{"formula": "(101)-oriented α-cristobalite SiO2 with 4.9 single surface silanol groups per square nanometer", "case": "etch step (*O)SiF3 + HCl(g) + H2O(g) → *OH + H2O(g) + SiClF3(g) (HCl breaking the last Si-O back bond, with H2O as the proton's relay; once the site has reacted with 2 HF), computational cell spanning 1.63 nm² in the surface plane", "xc": "r2SCAN+rVV10", "remark": "this method missed its lab check on barriers; a higher saddle may lie on the way; the saddle covers only a later part of the step; the saddle covers only part of the step; the saddle may be that of another motion", "backward activation energy Ea,b (adsorbed products as reference) [eV]": 0.31}
{"formula": "fluorine-terminated β-phase Ga2O3(010), terminal F 2.9 nm⁻², bridging F 8.7 nm⁻²", "case": "etch step *GaF3 + HCl(g) → *GaF3-Cl + H (on 1 O), where Cl is shared with Ga (HCl splitting its H-Cl bond), computational cell spanning 1.37 nm² in the surface plane", "xc": "rev-vdW-DF2//r2SCAN+rVV10", "remark": "not checked against measurements; other bonds change too; the product isn't quite the equation's; the surface is metastable, as it has a lower form", "backward activation energy Ea,b [eV]": 1.59}
{"formula": "amorphous Si3N4 with NH2 and NH surface densities of 4.3 and 4.3 nm⁻²", "case": "etch step (*N)3SiF + HF(g) → (*N)2SiF2 + *NH (HF breaking the Si-N back bond, with a neighbouring group of the surface as the proton's relay), 1.16 nm² slab cell, reaction at the Si with starting bonds of 1.61 Å to F and 1.74, 1.74 and 1.75 Å to N, of which the 1.74 Å one is cleaved", "xc": "HSE06-D3(BJ)//r2SCAN+rVV10", "remark": "r2SCAN+rVV10 missed its lab check on barriers; a higher saddle may lie on the way; its edge-sharing tetrahedra may be unusually reactive; one patch of a glass that a learned potential made; one site of one small amorphous model; the saddle covers only a later part of the step; the saddle covers only part of the step; the surface is metastable, as it has a lower form", "backward activation energy Ea,b [eV]": 2.25}
{"formula": "OH-covered wurtzite ZnO(0001) with 5.6 bridging OH groups per nm²", "case": "reaction OH* + EtOH → OEt* + H2O (surface group's replacement), cell cross-section 1.08 nm² parallel to the surface", "xc": "rev-vdW-DF2//r2SCAN+rVV10", "remark": "not checked against measurements; a barrierless path may exist; a higher saddle may lie on the way; a lower path may exist; the polar slab has an unscreened field; the product isn't quite the equation's; the saddle covers only a later part of the step; the saddle covers only part of the step", "energy barrier of the reverse surface reaction, from adsorbed products [eV]": 0.04}
{"formula": "regular Si-Ge bond near the interface of SiO2 on Ge(001)", "case": "0.2 Å into the amorphous SiO2 from interface 2, total charge +1, reaction: Si-H-Ge → Si-Ge + H on a nearby anion", "xc": "hybrid DFT (HSE06)", "remark": "one path at one site in one model; an end point may not be fully relaxed; more than one step, with one saddle converged; the path dips below its end; the products have a lower arrangement; not checked against measurements", "energy of the transition state relative to the final state [eV]": 0.82}
{"formula": "C dangling bond (three Si back bonds) near the interface of SiO2 with the polar faces of 4H-SiC", "case": "0.8 Å into the 4H-SiC from interface 2, the C face, (000-1), of 4H-SiC against SiO2, total charge +1, reaction: C-F → bare C + F in a nearby bond", "xc": "hybrid DFT (HSE06)", "remark": "one path at one site in one model; a doubtful saddle; an unconfirmed saddle; not checked against measurements", "energy of the transition state relative to the final state [eV]": 0.55}
{"formula": "Ge dangling bond backed by two O and one Ge near the GeO2/Ge(001) interface (model 2)", "case": "1.1 Å into the amorphous GeO2 from interface 1, total charge 0, reaction: Ge-H → bare Ge + H on a nearby anion", "xc": "hybrid DFT (HSE06)", "remark": "one path at one site in one model; an end point may not be fully relaxed; the products have a lower arrangement; not checked against measurements", "energy of the transition state relative to the final state [eV]": 0.11, "reaction energy [eV]": 1.01}
{"formula": "SiO2 on Si0.5Ge0.5(001) with the in-plane lattice parameter of the Si0.5Ge0.5 fixed to that of Si", "case": "Si dangling bond (backed by two Si and one Ge, a centre of the Pb family) near the interface, 0.9 Å into the Si0.5Ge0.5 from interface 1, total charge 0, reaction: Si-H + HF → Si-F + H2", "xc": "DFT (r2SCAN)", "remark": "one path at one site in one model; the products have a lower arrangement; not checked against measurements", "energy of the transition state relative to the final state [eV]": 1.98, "reaction energy [eV]": -0.46}
{"formula": "(110)-oriented InP with a clean surface", "case": "etch step *InF + F2(g) → *InF-F + F (on 1 P), where F is shared with In (F2 splitting its F-F bond; once the site has reacted with 1 F2), simulation cell with a 1.47 nm² cross-section parallel to the surface", "xc": "r2SCAN+rVV10", "remark": "not checked against measurements; a barrierless path may exist; a higher saddle may lie on the way; a lower path may exist; the saddle covers only a later part of the step; the saddle covers only part of the step", "activation barrier in the reverse direction [eV]": 0.11}
{"formula": "O vacancy near the amorphous Hf0.5Zr0.5O2/amorphous SiO2 interface", "case": "0.3 Å into the amorphous Hf0.5Zr0.5O2 from interface 1, total charge 0, reaction: the O vacancy + H2 → 2 H on its cations", "xc": "r2SCAN+rVV10", "remark": "one path at one site in one model; the H2 is bound to the site; not checked against measurements", "energy of the transition state relative to the final state [eV]": 1.25}
{"formula": "Ge_2Si≡Ge• near SiO2 on relaxed Si0.25Ge0.75(001)", "case": "0.5 Å into the Si0.25Ge0.75 from interface 2, total charge 0, reaction: Ge• + NH3 → Ge-NH2 + H", "xc": "r2SCAN+rVV10", "remark": "one path at one site in one model; the bonds that change differ from those named; the released atom ends up bonded, not free; not checked against measurements", "energy of the transition state relative to the final state [eV]": 0.40}
{"formula": "Ge(110):H (1 H per top Ge)", "case": "etch step (*Ge)Ge(OH)3 + H2O(g) + NH3(g) → *GeH + Ge(OH)4(g) + NH3(g) (H2O breaking the last Ge-Ge back bond, with NH3 as the proton's relay; once the site has reacted with 2 H2O), computational cell spanning 1.36 nm² in the surface plane", "xc": "r2SCAN+rVV10", "remark": "this method missed its lab check on barriers; may include the relief of strain in an etched pit", "Ea,rev (from an intermediate) [eV]": 1.21}
{"formula": "Cl-terminated Si(100)-(2×1) (one Cl per dimer atom)", "case": "etch step ClF(g) → Cl (on the site's neighbour Si and a further Si) + F (on the site's own Si), with the surface's Si-Si parted, and Si-Cl formed (the first reaction of ClF near the Si-Si dimer bond of (*Si)2(*SiCl)SiCl), computational cell spanning 1.18 nm² in the surface plane", "xc": "RPBE//r2SCAN+rVV10", "remark": "r2SCAN+rVV10 missed its lab check on barriers; a ligand bridges two atoms, which the equation doesn't show; a state is metallic, and so sensitive to the k-mesh; another bond may react more easily", "backward activation energy Ea,b [eV]": 2.43}
{"formula": "bare RuO2(110)", "case": "etch step *OH + *OH → *O + H2O(g) (H2O forming from OH and a neighbouring OH; once the site has reacted with 2 HF), 1.18 nm² cell", "xc": "r2SCAN+rVV10", "remark": "not checked against measurements; other bonds change too; r2SCAN+rVV10's magnetism here may be an artefact; the initial surface may have a lower form", "transition-state energy relative to the adsorbed products [eV]": 1.35}
{"formula": "hydroxylated MgO(111), with 13.1 bridging OH per nm²", "case": "reaction OH* + MeSO3H → O3SMe* + H2O (surface group's replacement), 0.91 nm² cell", "xc": "HSE06-D3(BJ)//r2SCAN+rVV10", "remark": "not checked against measurements; a higher saddle may lie on the way; a lower path may exist; the saddle covers only a later part of the step; the saddle covers only part of the step; the saddle may be that of another motion", "back-reaction barrier (largest minimum-to-saddle climb) [eV]": 1.02}
{"formula": "Si0.5Ge0.5(100) 2×1 with a single Cl bonded to each dimer atom", "case": "etch step Cl(g) → Cl (on its neighbour Si), with none of the surface's bonds parted (the first reaction of Cl• near the Si-Si back bond of (*GeCl)(*Si)2SiCl), near the site: one Si atom starts bonded to Si at 2.35, Ge at 2.38, Ge at 2.40, Ge at 2.40 Å, 1.22 nm² cell", "xc": "rev-vdW-DF2//r2SCAN+rVV10", "remark": "r2SCAN+rVV10 missed its lab check on barriers; another bond may react more easily; its electronic state is in doubt; one random arrangement of the alloy; semilocal DFT tends to lower or remove radicals' barriers; the etchant has already bound at the start; the saddle covers only part of the step; the saddle may be that of another motion", "activation barrier in the reverse direction [eV]": 0.22}
{"formula": "zinc-blende ZnS(110) with one H2S per top-layer Zn, one third dissociated into SH and H", "case": "etch step *Zn + *SH + HF(g) + H2O(g) → *Zn-F + H2O(g) + H2S(g) (HF turning SH into H2S, with H2O as the proton's relay), simulation cell with a 1.22 nm² cross-section parallel to the surface", "xc": "ωB97M-V//r2SCAN+rVV10", "remark": "not checked against measurements; a lower path may exist; the product is barely a minimum; the reference surface relaxed to a lower form", "transition-state energy relative to the adsorbed products [eV]": 0.03}
{"formula": "As–As bonded As dangling bond with two further Ga back-bonds, close to the Al2O3-on-As-terminated GaAs(001) interface", "case": "1.2 Å into the GaAs from interface 1, the upper As-terminated (001) face of GaAs against Al2O3, total charge 0, reaction: As-H → bare As + H in a nearby bond", "xc": "HISS", "remark": "one path at one site in one model; the bonds that change differ from those named; an end point may not be fully relaxed; more than one step, with one saddle converged; the path dips below its end; the products have a lower arrangement; not checked against measurements", "energy of the transition state relative to the final state [eV]": 0.72}
{"formula": "Si dangling bond back-bonded to one Ge, one O and one Si near the interface of HfO2/SiO2 on Si0.5Ge0.5(001) pseudomorphically strained to Si", "case": "0.4 Å into the Si0.5Ge0.5 from interface 4, the lower (001) face of Si0.5Ge0.5 against SiO2, total charge 0, reaction: Si-H + H2O → Si-OH + H2", "xc": "HISS", "remark": "one path at one site in one model; the products have a lower arrangement; not checked against measurements", "energy of the transition state relative to the final state [eV]": 1.56}
{"formula": "AlN(0001) surface with hydrogen adatoms", "case": "reaction InCH3(g) + H* → InH(CH3)* (insertion in a surface bond) at a surface Al atom, θ_H = 0.75 ML, cell area 1.00 nm²", "xc": "HSE06-D3(BJ)//r2SCAN+rVV10", "remark": "not checked against measurements; a lower path may exist; other bonds change too", "ΔE‡_rev [eV]": 1.75}
{"formula": "an As dangling bond (backed by three Ga) near the interface of HfO2 on GaAs(110)", "case": "1.2 Å into the GaAs from interface 2, the lower (110) face of GaAs against HfO2, total charge 0, reaction: As• + H2O → As-OH + H", "xc": "hybrid DFT (HSE06)", "remark": "one path at one site in one model; the released atom ends up bonded, not free; an end point may not be fully relaxed; the end is hardly a minimum; the climb out of an intermediate well exceeds this barrier; more than one step, with one saddle converged; not checked against measurements", "energy of the transition state relative to the final state [eV]": 0.01}
{"formula": "chlorinated m-HfO2(-111) with 9.2 Cl/nm²", "case": "ligand transfer Cl* + HBr → Br* + HCl, which hands Br to a top Hf atom (originally bonded to 4 O and 3 Cl), simulation cell with a 1.31 nm² cross-section parallel to the surface", "xc": "HSE06-D3(BJ)//r2SCAN+rVV10", "remark": "r2SCAN+rVV10 missed its lab check on barriers; a far lower form of the product probably exists; a lower path may exist; includes the strain of a crowded layer", "transition-state energy relative to the adsorbed products [eV]": 1.52}
{"formula": "bare ZrO2(-111) in the monoclinic phase", "case": "reaction Zr(NMe2)4 → Zr(NMe2)3* + NMe2* (dissociative adsorption), calculated in a cell of 1.33 square nanometers", "xc": "r2SCAN+rVV10", "remark": "this method missed its lab check on barriers; a higher saddle may lie on the way; a lower path may exist; other bonds change too; the saddle covers only a later part of the step; the saddle covers only part of the step", "barrier ΔE‡ to the back reaction [eV]": 0.31}
{"formula": "Si dangling bond bonded to two O atoms and one Si atom near the interface between SiO2 and Si(111)", "case": "1.4 Å into the amorphous SiO2 from interface 1, total charge 0, reaction: Si• + NH3 → Si-NH2 + H", "xc": "DFT (r2SCAN)", "remark": "one path at one site in one model; the bonds that change differ from those named; the released atom ends up bonded, not free; only one step of a longer route, starting from an intermediate; not checked against measurements", "energy of the transition state relative to the final state [eV]": 0.27}
{"formula": "hydroxylated α-Al2O3 substrate, (0001) face, bridging OH site density 15.3 nm⁻²", "case": "reaction O-H* + MnCp2 → O-Mn(C5H5)* + CpH (first ligand exchange), cell cross-section 1.37 nm² parallel to the surface", "xc": "RPBE//r2SCAN+rVV10", "remark": "r2SCAN+rVV10 missed its lab check on barriers; a higher saddle may lie on the way; a spin crossing wasn't calculated; the saddle covers only a later part of the step; the saddle covers only part of the step", "energy barrier of the reverse surface reaction, from adsorbed products [eV]": 0.31}
{"formula": "H-terminated InN(0001) apart from the reaction site", "case": "reaction AlCl3(g) + NH2* → NH(AlCl2)* + HCl(g) (exchange with a surface group; the two bonds swap partners) at a surface In atom, 3/4 ML H, with an H-terminated In neighbour, 1.30 nm² supercell", "xc": "rev-vdW-DF2//r2SCAN+rVV10", "remark": "not checked against measurements; a higher saddle may lie on the way; other bonds change too; the saddle covers only a later part of the step; the saddle covers only part of the step; the saddle may be that of another motion; the surface rearranged as it relaxed", "Ea,rev (from an intermediate) [eV]": 0.64}
{"formula": "near-interface Si dangling bond with three O back-bonds at SiO2/Si-strained Si0.75Ge0.25(110)", "case": "4.3 Å into the amorphous SiO2 from interface 2, total charge 0, reaction: Si-H + HCl → Si-Cl + H2", "xc": "r2SCAN+rVV10", "remark": "one path at one site in one model; not checked against measurements", "energy of the transition state relative to the final state [eV]": 2.50}
{"formula": "bare anatase TiO2(101)", "case": "reaction Ti(OiPr)4 → Ti(OiPr)3* + OiPr* (dissociative adsorption), 1.16 nm² cell", "xc": "r2SCAN+rVV10", "remark": "this method missed its lab check on barriers; a higher saddle may lie on the way; crowded by its periodic images; the saddle covers only a later part of the step; the saddle covers only part of the step", "ΔE‡_rev [eV]": 0.19}
{"formula": "4H-SiC(0001) slab whose top Si atoms each carry one OH", "case": "reaction O-H* + SiH3(NiPr2) → O-SiH3* + HNiPr2 (first ligand exchange), cell cross-section 0.98 nm² parallel to the surface", "xc": "ωB97M-V//r2SCAN+rVV10", "remark": "r2SCAN+rVV10 missed its lab check on barriers; a higher saddle may lie on the way; a lower path may exist; on the hexagonally stacked one of this polytype's two terraces; the by-product is still bonded", "energy barrier of the reverse surface reaction, from adsorbed products [eV]": 0.48}
{"formula": "a Si dangling bond (backed by two Ge and one O) near the interface of HfO2/SiO2 on Si0.75Ge0.25(001) strained to Si", "case": "0.4 Å into the Si0.75Ge0.25 from interface 4, the lower (001) face of Si0.75Ge0.25 against SiO2, total charge 0, reaction: Si-H + H2S → Si-SH + H2", "xc": "hybrid DFT (HSE06)", "remark": "one path at one site in one model; more than one step, with one saddle converged; the products have a lower arrangement; not checked against measurements", "energy of the transition state relative to the final state [eV]": 1.14}
{"formula": "(110) face of InAs with no preadsorbed species", "case": "etch step *AsH + HF(g) → F (on 1 In) + *AsH-H (HF splitting its H-F bond; once the site has reacted with 1 HF), computational cell spanning 1.57 nm² in the surface plane", "xc": "rev-vdW-DF2//r2SCAN+rVV10", "remark": "not checked against measurements; a higher saddle may lie on the way; the product is barely a minimum; the saddle covers only a later part of the step; the saddle covers only part of the step", "backward activation energy Ea,b [eV]": 0.03}
{"formula": "a-Ta2O5 surface, OH coverage 4.7 nm⁻²", "case": "reaction O-Hf(C5H5)(NMe2)2* + H2O → O-Hf(C5H5)(NMe2)(OH)* + HNMe2 (co-reactant's ligand exchange; following O-H* + HfCp(NMe2)3 → O-Hf(C5H5)(NMe2)2* + HNMe2; the grafted Hf is bonded to one O of the surface), cell cross-section 1.27 nm² parallel to the surface", "xc": "HSE06-D3(BJ)//r2SCAN+rVV10", "remark": "r2SCAN+rVV10 missed its lab check on barriers; a higher saddle may lie on the way; a lower path may exist; one patch of a glass that a learned potential made; other bonds change too; the barrier may be largely the molecule's release from another site; the starting surface has a lower form", "energy barrier of the reverse surface reaction, from adsorbed products [eV]": 0.96}